First-principles data

We ran rev-vdW-DF2//r2SCAN+rVV10 on the reaction Cd* + 2 F* + 2 C2H6(g) → Cd vacancy + Cd(C2H5)2(g) + 2 HF(g) at a top Cd atom (originally bonded to 7 F) on (111) CdF$_2$ (1.50 nm² surface cell) (remark: r2SCAN+rVV10 missed its lab check on which materials etch) and found that its energy of the overall reaction per atom removed is 5.34 eV.
When the reaction Zr* + 4 F* + 3 Hacnac(g) → ZrF(acnac)3(g) + 3 HF(g) (acnac = 4-iminopent-2-en-2-olate) at the added Zr atom (originally bonded to 6 F) on β-ZrF$_4$(100) with one added ZrF$_4$ unit (1.54 nm² surface cell) is calculated with HSE06-D3(BJ)//r2SCAN+rVV10 (remark: r2SCAN+rVV10 missed its lab check on which materials etch), the energy of the overall reaction per atom removed is 2.04 eV.
When the reaction Al* + 3 F* + pyridine(g) → Al vacancy + AlF3(py)(g) (py = pyridine) at a top Al atom (originally bonded to 6 F) on α-AlF$_3$(01-12) at its sixfold-coordinated site (1.92 nm² surface cell) is calculated with HSE06-D3(BJ)//r2SCAN+rVV10 (remark: not checked against measurements), the energy of the overall reaction per atom removed is 3.36 eV.
When the reaction Zr* + 4 F* + 4 C2H6(g) → Zr vacancy + Zr(C2H5)4(g) + 4 HF(g) at a top Zr atom (originally bonded to 6 F; already out on the surface, 6.4 Å from its lattice site) on fluorinated (-111)-oriented slab of monoclinic ZrO$_2$ with 18.0 × 10¹⁴ fluorine atoms per cm² (restructured surface, 1.33 nm² supercell) is calculated with ωB97M-V//r2SCAN+rVV10 (remark: r2SCAN+rVV10 missed its lab check on which materials etch; the surface has many rebuilt forms, and lower ones may exist; the surface is metastable, as it has a lower form), the energy of the overall reaction per atom removed is 12.72 eV.
When the reaction La* + 3 Cl* + 2 NMe3(g) → La vacancy + LaCl3(NMe3)2(g) at a top La atom (originally bonded to 8 Cl) on (10-10) LaCl$_3$ (1.96 nm² surface cell) is calculated with HSE06-D3(BJ)//r2SCAN+rVV10 (remark: not checked against measurements), the energy of the overall reaction per atom removed is 2.42 eV.
When the etch reaction PbF2(s) + 2 HNMe2(g) → Pb(NMe2)2(g) + 2 HF(g) of bulk PbF2 (space group Fm-3m) is calculated with RPBE//r2SCAN+rVV10 (remark: only r2SCAN+rVV10 has a lab check's verdict), the energy of the overall reaction per atom removed is 3.38 eV.
When the etch reaction NiF2(s) + 2 pyridine(g) → NiF2(py)2(g) (py = pyridine) of NiF$_2$(s) (space group P42/mnm) is calculated with rev-vdW-DF2//r2SCAN+rVV10 (remark: only r2SCAN+rVV10 has a lab check's verdict; a structure isn't fully relaxed; another spin state is close in energy), the energy of the overall reaction per atom removed is -0.52 eV.
We ran r2SCAN+rVV10 on the etch reaction SnF4(s) + 3 CH3OH(g) → SnF(OCH3)3(g) + 3 HF(g) of SnF$_4$(s) (space group I4/mmm) and found that its energy of the overall reaction per atom removed is 2.98 eV.
We ran ωB97M-V//r2SCAN+rVV10 on the reaction Zr* + 4 F* + 2 SiI4(g) → ZrF2I2(g) + 2 SiFI3(g) at the added Zr atom (originally bonded to 6 F) on β-ZrF$_4$(100) with one added ZrF$_4$ unit (1.54 nm² surface cell) (remark: r2SCAN+rVV10 missed its lab check on which materials etch) and found that its energy of the overall reaction per atom removed is 1.61 eV.
When the etch reaction CuCl(s) + CH3SH(g) → Cu(SCH3)(g) + HCl(g) of CuCl(s) (space group F-43m) is calculated with HSE06-D3(BJ)//r2SCAN+rVV10 (remark: only r2SCAN+rVV10 has a lab check's verdict), the energy of the overall reaction per atom removed is 2.97 eV.
We ran r2SCAN+rVV10 on the reaction Sn* + 4 F* + 2 CO(g) → Sn vacancy + SnF4(CO)2(g) at a top Sn atom (originally bonded to 5 O and 1 F) on fluorinated (110) face of rutile-phase SnO$_2$ carrying 9.3 fluorine atoms per square nanometer (1.29 nm² surface cell) (remark: not checked against measurements; sensitive to the slab's thickness) and found that its energy of the overall reaction per atom removed is 5.33 eV.
We ran RPBE//r2SCAN+rVV10 on the reaction Hf* + 4 F* + 2 pyridine(g) → Hf vacancy + HfF4(py)2(g) (py = pyridine) at a top Hf atom (originally bonded to 6 F) on a-HfOF$_2$ (1.39 nm² surface cell) (remark: not checked against measurements; one site of one small amorphous model) and found that its energy of the overall reaction per atom removed is -0.41 eV.
We ran r2SCAN+rVV10 on the reaction Sr* + 2 F* + 2 iPrOH(g) → Sr vacancy + Sr(OiPr)2(g) + 2 HF(g) at a top Sr atom (originally bonded to 7 F) on SrF2(111) (1.29 nm² cell) (remark: this method missed its lab check on which materials etch) and found that its energy of the overall reaction per atom removed is 8.20 eV.
When the reaction Al* + 3 F* + CH3CN(g) → Al vacancy + AlF3(CH3CN)(g) at a top Al atom (originally bonded to 3 F and 3 O) on fluorinated α-Al$_2$O$_3$(0001), θ(F) = 10.2 nm⁻² (restructured surface, 1.37 nm² supercell) is calculated with HSE06-D3(BJ)//r2SCAN+rVV10 (remark: not checked against measurements; the surface has many rebuilt forms, and lower ones may exist), the energy of the overall reaction per atom removed is 3.13 eV.
We ran ωB97M-V//r2SCAN+rVV10 on the reaction Ga* + 3 F* + 2 CH3OH(g) → GaF(OCH3)2(g) + 2 HF(g) at the added Ga atom (originally bonded to 6 F) on GaF$_3$(01-12) surface with one added formula unit of GaF$_3$ (2.01 nm² surface cell) (remark: r2SCAN+rVV10 missed its lab check on which materials etch) and found that its energy of the overall reaction per atom removed is 3.27 eV.
When the reaction Fe* + 3 F* + Sn(acac)2(g) → Fe vacancy + FeF2(acac)(g) + SnF(acac)(g) at a top Fe atom (originally bonded to 5 F) on FeF3(01-12) at its fivefold site (1.33 nm² cell) is calculated with HSE06-D3(BJ)//r2SCAN+rVV10 (remark: r2SCAN+rVV10 missed its lab check on which materials etch), the energy of the overall reaction per atom removed is 3.13 eV.